Simulation summary

| compound | space group | expt. | method | remark | result |
|---|---|---|---|---|---|
| Re<sub>2</sub>BrCl<sub>7</sub> | No. 14 | - | r²SCAN+rVV10 | - | largest atomic magnetic moment 1.62 Bohr magnetons; saturation magnetisation μ_0M_s 0.00 T |
| Cr<sub>2</sub>Si | No. 140 | - | r²SCAN | the magnetic order is undecided | largest atomic magnetic moment 2.86 Bohr magnetons; saturation magnetisation μ_0M_s 0.17 T; magnitude of the spin polarization at the Fermi level 16 %; FM stabilisation energy against the most favourable competing order -224 meV per magnetic atom |
| FeBe<sub>3</sub> | No. 59 | - | r²SCAN | - | largest atomic magnetic moment 1.14 Bohr magnetons; saturation magnetisation μ_0M_s 0.00 T; magnitude of the spin polarization at the Fermi level 0.00 %; FM stabilisation energy against the most favourable competing order -77 meV per magnetic atom |
| GaGeCO<sub>6</sub> | No. 14 | - | r²SCAN+rVV10 | the magnetic order is undecided | largest atomic magnetic moment 0.57 Bohr magnetons; saturation magnetisation μ_0M_s 0.00 T; FM stabilisation energy against the most favourable competing order 0.0 meV per magnetic atom |
| FeCrTe<sub>5</sub> | No. 14 | - | r²SCAN+rVV10 | the magnetic order is undecided | largest atomic magnetic moment 3.22 Bohr magnetons; saturation magnetisation μ_0M_s 0.19 T; magnitude of the spin polarization at the Fermi level 54 %; FM stabilisation energy against the most favourable competing order -28 meV per magnetic atom |
| Cs2Mn6GeS5 | Fmm2 | - | HSE06 | - | largest atomic magnetic moment 4.21 Bohr magnetons; saturation magnetisation μ_0M_s 0.00 T; FM stabilisation energy against the most favourable competing order -287 meV per magnetic atom |
| Ca2MnVO4 | P2/m | - | r²SCAN+U | - | largest atomic magnetic moment 4.26 Bohr magnetons; saturation magnetisation μ_0M_s 0.00 T; FM stabilisation energy against the most favourable competing order -66.8 meV per magnetic atom |
| VSnAs<sub>2</sub> | No. 8 | - | r²SCAN+rVV10 | - | largest atomic magnetic moment 1.79 Bohr magnetons; saturation magnetisation μ_0M_s 0.00 T; magnitude of the spin polarization at the Fermi level 0.00 %; FM stabilisation energy against the most favourable competing order -15 meV per magnetic atom |
| spinel manganese orthotitanate | No. 227 | saturation moment per atom 0.071 μB (inverse spinel, 0 K); Mn2TiO4 (α, P4122): ordered moment 4.9 μB (for Mn, Mn I site, neutron diffraction) | r²SCAN+U | - | largest atomic magnetic moment 4.22 Bohr magnetons; saturation magnetisation μ_0M_s 0.00 T; FM stabilisation energy against the most favourable competing order -33 meV per magnetic atom |
| Cr<sub>2</sub>GaGe | No. 11 | - | r²SCAN | - | largest atomic magnetic moment 3.20 Bohr magnetons; saturation magnetisation μ_0M_s 0.00 T; magnitude of the spin polarization at the Fermi level 0.00 %; FM stabilisation energy against the most favourable competing order -205 meV per magnetic atom |
| MnFe<sub>3</sub>N<sub>4</sub> | No. 215 | - | r²SCAN | - | largest atomic magnetic moment 3.14 Bohr magnetons; saturation magnetisation μ_0M_s 0.10 T; magnitude of the spin polarization at the Fermi level 62 %; FM stabilisation energy against the most favourable competing order -241.2 meV per magnetic atom |
| BiUO<sub>4</sub> | No. 166 | - | HSE06 | - | largest atomic magnetic moment 0.86 Bohr magnetons; saturation magnetisation μ_0M_s 0.00 T; FM stabilisation energy against the most favourable competing order -3 meV per magnetic atom |